Computed values

formula & space group & functional & result \\
\hline
RbGaSe3 & C2/m & HSE06 hybrid DFT & calculated E$_{g}$ 2.25 eV \\
TiZr$_{2}$Pb$_{3}$O$_{12}$ & P2/c & DD-RSH-CAM with spin-orbit coupling & calculated E$_{g}$ 2.45 eV \\
GaMo$_{2}$N & P6$_{3}$/mmc & r2SCAN meta-GGA & formation energy from the elements -0.20 eV atom⁻¹ \\
Nb$_{2}$Sc$_{6}$C$_{7}$ & Fm$\bar{3}$m & r2SCAN meta-GGA & density ρ 4.63 g cm⁻³; energy above the convex hull of competing phases 34 meV atom⁻¹; E$_{coh}$ per atom 6.69 eV atom⁻¹; total density of states (TDOS) at E$_{F}$ 0.26 per eV per atom \\